Computed values

At the optB86b-vdW on r2SCAN geometries level, Ag solute in tantalum(IV) carbide [Fm-3m, No. 225] (element-rich limits at μi = μi(pure element) or where a vacancy formation energy reaches zero, other compounds neglected) (remark: the same calculation in r2SCAN missed its lab check) shows an activation energy for Ta-vacancy-mediated diffusion at equilibrium under Ta-rich conditions, referenced to the most stable site of 7.69 eV, an equilibrium activation energy for diffusion by the C vacancy mechanism, relative to its most stable site (Ta-rich limit) of 3.48 eV, an equilibrium activation energy for diffusion by the Ta vacancy mechanism, relative to its most stable site (C-rich limit) of 7.09 eV and an activation energy for C-vacancy-mediated diffusion at equilibrium under C-rich conditions, referenced to the most stable site of 5.27 eV. According to PBEsol on r2SCAN geometries, W solute in tantalum disilicide [P6222, No. 180] (element-rich limits at μi = μi(pure element) or where a vacancy formation energy reaches zero, other compounds neglected) (remark: the same calculation in r2SCAN missed its lab check; this route is in doubt) has an activation energy for Ta-vacancy-mediated diffusion at equilibrium under Ta-rich conditions, referenced to the most stable site of 8.89 eV and an equilibrium activation energy for diffusion by the Ta vacancy mechanism, relative to its most stable site (Si-rich limit) of 7.14 eV.